Calculated properties

We ran LAK on Ga2InYO6 (P-3m1) and found that its calculated band gap is 2.77 eV. When InAl3 (I4/mmm) ((001) biaxial strain, ε = +1%) is calculated with RPBE, the calculated band gap is 0.00 eV. When CaBaSi4 (P2/m) (+2% [010] uniaxial strain) is calculated with PBE, the cell length a is 5.182 Å, the b is 4.083 Å, the lattice parameter c is 6.820 Å, the crystallographic density Dx is 3.336 g/cm3, the ⟨dNN⟩ is 2.660 Å and the minimum first-shell distance around Si is 2.392 Å. When HfGeSn3S5Se5 (P3m1) is calculated with PBE+D3(BJ), the crystallographic density Dx is 5.589 g/cm3, the ⟨dNN⟩ is 2.605 Å, the cell length a is 3.687 Å, the lattice parameter c is 29.33 Å and the Ge-site bond length averaged over the 6 nearest neighbours is 2.505 Å. We ran PBEsol on MnS (R-3m) and found that its crystallographic density Dx is 4.531 g/cm3, its ⟨dNN⟩ is 2.517 Å, its cell length a is 3.573 Å, its lattice parameter c is 8.653 Å and its Mn-site bond length averaged over the 6 nearest neighbours is 2.517 Å. Measurements on MnS (Fm-3m) find a density of 3990 kg/m³ (298 K). When SiGe (P-3m1) (-1.5% [0001] uniaxial strain) is calculated with PET-OMat-S (machine-learned potential), the lowest optical phonon frequency at Γ (imaginary shown as negative) is 66.06 1/cm. We ran PBE0 on rutile titanium(IV) oxide (P42/mnm) (under 4.5 GPa) and found that its calculated min. direct gap is 4.103 eV. As measured, TiO2 (rutile, P42/mnm) at ambient pressure has a smallest direct gap of 3.2 eV. We ran optB86b-vdW on an ultrathin sheet of stannous sulfide (SnS) (remark: doubtful) and found that its directional harmonic mean hole mass ⟨1/mh*⟩⁻¹ is 0.198 mₑ.